At the PET-OMat-S (machine-learned potential) level, trigonal Sr2PtIn6 in #164 shows a lowest zone-center optical phonon frequency (negative if imaginary) of 30.51 cm⁻¹.
At the DFT-HSE06 level, a neutral P-site vacancy (V_P) (site 7 of 7) in monoclinic ordered Ga0.125Al0.875P0.875As0.125 in #8 (relative to the pure elements, supercell of 32 atoms) (remark: doubtful: it includes the strain energy of another functional's geometry) shows an E_f of 4.14 eV.
At the DFT-r2SCAN level, Si replacing Ag (Si_Ag) in chalcopyrite AgInS2 (1 out of 10) shows a lattice parameter along the a axis of 5.921 angstrom, a c of 11.21 angstrom, an average distance from the dopant site to its 4 nearest neighbors of 2.469 angstrom and a change in average atomic volume of -0.285 %.
According to DFT-PBEsol, a neutral Au interstitial (Au_i) in cubic NiAu7 in #225 (32-atom simulation cell, Ni-rich chemical potentials) has an E_f of 2.52 eV.
At the r²SCAN+SOC level, monoclinic VW3Cr2B4 in #5 shows an electronic density of states near the Fermi level (within about 0.4 eV) of 0.498 states/eV per atom.
According to DFT-r2SCAN, hexagonal ScZrNi4Al2 in #187 has a lattice parameter along the a axis of 4.061 angstrom and a c of 8.080 angstrom.
At the DFT-PBEsol level, the tetragonal Mg5Hf3(1 1 0) surface in #123 (6.6 Å thin film) shows a computed band gap Eg of 0.00 eV.
According to DFT-PBEsol, a thin (010)-oriented layer of Ru2Si (thickness ≈ 8 Å, Pd substituted for the outermost Ru) has an electronic density of states near the Fermi level (within about 0.2 eV) of 0.587 states/eV per atom.